Formula, Space group, Functional, Remark, ΔEf [eV atom⁻¹]
rhombohedral scandium aluminate, R3m, MACE-MPA-0 (machine-learned potential), -, -3.40
LiHgC12, P6/mmm, r2SCAN, doubtful: it relaxed to a cell whose proportions differ from the given one's by over 8%, -0.09
trigonal CoCu4O5, P3m1, PBEsol, -, -0.51
antiperovskite CTlY3, -, PBEsol, -, -0.56